DFT results

La<sub>4</sub>BiSbO<sub>4</sub> (Cmmm) | DFT (PBEsol) | longitudinal speed of sound in a polycrystal 3.989 km/s | transverse speed of sound in a polycrystal 2.184 km/s | elastic Debye temperature 256.8 K
Al3Cu2Ni (Imma) | DFT (PBEsol) | longitudinal speed of sound in a polycrystal 6.537 km/s | transverse speed of sound in a polycrystal 3.714 km/s | elastic Debye temperature 505.5 K
Cd<sub>6</sub>Te<sub>5</sub>Se (P31m) | DFT (PBEsol) | longitudinal speed of sound in a polycrystal 3.242 km/s | transverse speed of sound in a polycrystal 1.544 km/s | elastic Debye temperature 161.0 K
Pd<sub>4</sub>SiGe (Imma) | DFT (PBEsol) | longitudinal speed of sound in a polycrystal 4.985 km/s | transverse speed of sound in a polycrystal 2.219 km/s | elastic Debye temperature 304.1 K
Zr<sub>3</sub>Ti<sub>6</sub>C<sub>2</sub>N (C2/m) | DFT (PBEsol) | longitudinal speed of sound in a polycrystal 6.598 km/s | transverse speed of sound in a polycrystal 3.719 km/s | elastic Debye temperature 497.5 K
Mn2FeB2 (Cmmm) | DFT (PBEsol) | longitudinal speed of sound in a polycrystal 7.959 km/s | transverse speed of sound in a polycrystal 4.659 km/s | elastic Debye temperature 749.5 K
In<sub>4</sub>AuSb<sub>2</sub>As<sub>3</sub> (Imm2) | DFT (PBEsol) | longitudinal speed of sound in a polycrystal 3.151 km/s | transverse speed of sound in a polycrystal 1.080 km/s | elastic Debye temperature 118.2 K
Pd<sub>3</sub>Al<sub>2</sub>GaO<sub>6</sub> (C2/m) | DFT (PBEsol) | longitudinal speed of sound in a polycrystal 6.751 km/s | transverse speed of sound in a polycrystal 3.609 km/s | elastic Debye temperature 546.3 K
LiCuZnSnS<sub>2</sub>Se<sub>2</sub> (P1) | DFT (PBEsol) | longitudinal speed of sound in a polycrystal 4.287 km/s | transverse speed of sound in a polycrystal 2.217 km/s | elastic Debye temperature 265.5 K
PbFe<sub>2</sub>S<sub>4</sub> (I4/m) | HSE03 | longitudinal speed of sound in a polycrystal 2.815 km/s | transverse speed of sound in a polycrystal 1.736 km/s | elastic Debye temperature 198.0 K
NbFe2In (Fm-3m) | MACE-MPA-0 (machine-learned potential) | longitudinal speed of sound in a polycrystal 5.420 km/s | transverse speed of sound in a polycrystal 2.997 km/s | elastic Debye temperature 403.8 K
Ga<sub>2</sub>AlSbAs<sub>2</sub> (Cm) | DFT (r2SCAN) | longitudinal speed of sound in a polycrystal 4.986 km/s | transverse speed of sound in a polycrystal 2.916 km/s | elastic Debye temperature 330.2 K